DFT results

We ran hybrid DFT (HSE06) on a (1 0 0) slab of tetragonal Ta$_3$Al$_2$ intermetallic (No. 127) (10.4 Å film) (remark: doubtful: it includes the strain energy of another functional's geometry) and found that its surface energy is 2.98 J/m2.
When a neutral Te antisite on the Nb site in trigonal zirconium niobium telluride ZrNbTe$_4$ (No. 164) (24-atom cell) is calculated with HISS, the D(E) averaged from about 0.4 eV below to about 0.4 eV above E$_F$ is 0.325 states/eV per atom.
We ran DFT (r2SCAN) on a (1 1 0) slab of tetragonal W$_8$Mo intermetallic (No. 139) (13.4 Å film) and found that its D(E) averaged from about 0.2 eV below to about 0.2 eV above E$_F$ is 0.614 states/eV per atom.
We ran HSE03 on the (100) surface of Ta6Nb (C2/m) (15.4 Å film) and found that its calculated band-gap energy is 0.00 eV.
We ran DFT (r2SCAN) on the (110) surface of Sc4RuAg3 (P4/mmm) (4.6 Å film) and found that its mean NN distance is 2.705 angstrom, its geometric slab thickness excluding atomic radii is 2.389 angstrom and its shortest interatomic distance d$_{min}$ is 2.566 angstrom.
When a Zn substitutional on In in cubic RhPdCuIn intermetallic (No. 216) (25% Zn) is calculated with HSE03 (remark: doubtful), the D(E) averaged from about 0.4 eV below to about 0.4 eV above E$_F$ is 0.330 states/eV per atom.
We ran hybrid DFT (HSE06) on a (0 1 0) slab of monoclinic Cd$_2$Hg$_2$STe$_3$ (No. 8) (4.5 Å film) and found that its calculated smallest direct gap is 2.327 eV.
When a (10-10) slab of hexagonal MgLaPd intermetallic (No. 189) (19.8 Å film) is calculated with mBEEF (remark: doubtful: it includes the strain energy of another functional's geometry), the surface energy is 0.96 J/m2.
When a (1 1 0) slab of cubic TiNbVIr intermetallic (No. 216) (10.9 Å film) is calculated with DFT (r2SCAN), the mean NN distance is 2.599 angstrom, the geometric slab thickness excluding atomic radii is 9.081 angstrom and the shortest interatomic distance d$_{min}$ is 2.532 angstrom.
When cubic tin carbide SnC$_7$ (No. 215) is calculated with r2SCAN-L (remark: doubtful), the average electron effective mass is 0.51 m₀.
When the (10-10) surface of ZrV2 (P63/mmc) (8.9 Å film) is calculated with hybrid DFT (HSE06), the work function φ is 3.57 eV.
We ran DFT-PBEsol on HfPtCuIn (F-43m) and found that its incompressibility is 165 GPa.
When a S substitutional on O (site 3 of 6) in monoclinic barium vanadium oxide BaV$_3$O$_8$ (No. 11) (1 in 32) is calculated with mBEEF, the total spin magnetic moment of the cell is 4 μB and the maximum site-projected spin moment is 1.009 μB.
We ran DFT-PBEsol on the (100) surface of Ta4In (C2/m) (6.8 Å film) (remark: doubtful: the cells may differ in a second way, such as a distortion that only some of them made, so their differences needn't come from the stated change) and found that its D(E) averaged from about 0.2 eV below to about 0.2 eV above E$_F$ is 1.417 states/eV per atom.
We ran optB88-vdW on a neutral Te antisite on the S site (site 3 of 7) in trigonal Ta$_2$W$_2$S$_7$Te (No. 156) (36-atom cell, from the pure elements) (remark: doubtful: it includes the strain energy of another functional's geometry) and found that its E$_f$ is 1.67 eV.
When a (11-20) slab of rhombohedral La$_5$As$_4$Bi (No. 166) (4.4 Å film) is calculated with hybrid DFT (HSE06), the electron affinity is 2.57 eV.
We ran DFT (r2SCAN) on a Pd substitutional on Ni (site 3 of 3) in monoclinic cobalt nickel oxide CoNi$_4$O$_8$ (No. 12) (1 in 8) (remark: doubtful: two programs disagree under PBEsol) and found that its D(E) averaged from about 0.4 eV below to about 0.4 eV above E$_F$ is 0.306 states/eV per atom, its spin polarization near the Fermi level is 54.08 %, its total spin magnetic moment of the cell is 6.001 μB and its maximum site-projected spin moment is 1.482 μB.
We ran DFT (r2SCAN) on a neutral O vacancy defect in rhombohedral K$_2$MgC$_2$O$_6$ (No. 166) (33-atom cell, from the pure elements) (remark: doubtful: it includes the strain energy of another functional's geometry) and found that its E$_f$ is 5.10 eV.
When NbCo (P21/m) is calculated with DFT (r2SCAN), the unit cell dimension a is 3.039 angstrom, the lattice constant b is 3.922 angstrom, the cell length c is 4.993 angstrom, the ρ is 8.893 g/cm3, the mean NN distance is 2.530 angstrom and the average distance between Nb and its 7 nearest neighbours is 2.574 angstrom.
When monoclinic Fe$_2$Co$_3$Ni$_2$ intermetallic (No. 12) is calculated with hybrid DFT (HSE06), the calculated band-gap energy is 0.00 eV.
We ran hybrid DFT (HSE06) on a La substitutional on Sr in tetragonal barium strontium manganese oxide BaSrMnO$_4$ (No. 107) (1 in 4) and found that its calculated largest gap near E$_F$ is 0.765 eV, its calculated E$_{LUMO}$ − E$_{HOMO}$ is 0.000 eV, its total spin magnetic moment of the cell is 1 μB and its maximum site-projected spin moment is 3.575 μB.
When cubic platinum sulfide Pt$_3$S$_4$ (No. 223) is calculated with DFT (r2SCAN), the D(E) averaged from about 0.4 eV below to about 0.4 eV above E$_F$ is 1.083 states/eV per atom.
When a Ga substitutional on W in orthorhombic WMoS$_2$Se$_2$ (No. 31) (1 in 4) is calculated with DFT (r2SCAN) (remark: doubtful: it includes the strain energy of another functional's geometry), the ΔE$_{sub}$ is 4.11 eV.
When a (0 1 0) slab of monoclinic Cu$_2$HgGeS$_3$Te (No. 8) (7.9 Å film) is calculated with DFT-PBEsol, the electron affinity is 4.11 eV.
When a neutral P antisite on the Pt site (next to 3 Sb) in trigonal La$_2$Pt$_2$SbP (No. 156) (24-atom cell) is calculated with r2SCAN+SOC, the D(E) averaged from about 0.4 eV below to about 0.4 eV above E$_F$ is 0.435 states/eV per atom.
When a (1 0 0) slab of tetragonal MgGa$_2$Al$_2$ intermetallic (No. 139) (6.2 Å film) is calculated with DFT (r2SCAN), the surface energy is 0.85 J/m2.
We ran DFT-PBEsol on monoclinic indium gallium sulfide InGaS$_3$ (No. 9) and found that its average volume per atom is 23.7 Å3/atom.
We ran hybrid DFT (HSE06) on the (100) surface of Ag8Sn3 (C2/m) (4.5 Å film) (remark: doubtful: it includes the strain energy of another functional's geometry) and found that its surface energy is 0.80 J/m2.
When monoclinic NbSnS$_2$Se$_2$ (No. 12) is calculated with HSE06+D3(BJ) (remark: doubtful: it includes the strain energy of another functional's geometry), the formation energy from the elements is -0.69 eV/atom.
When a (0 0 1) slab of monoclinic rubidium vanadium selenide Rb$_2$VSe$_5$ (No. 5) (4.9 Å film) is calculated with DFT (r2SCAN) (remark: not the ground state), the ionization potential is 4.12 eV.
We ran TM on a sheet of Mg2Ga2S2Se3 (P-3m1) (1 layer) and found that its calculated smallest direct gap is 1.264 eV.
We ran r2SCAN+SOC on a Nb substitutional on Hf in hexagonal hafnium zirconium nitride HfZr$_3$N$_4$ (No. 187) (1 in 4) and found that its D(E) averaged from about 0.4 eV below to about 0.4 eV above E$_F$ is 0.272 states/eV per atom.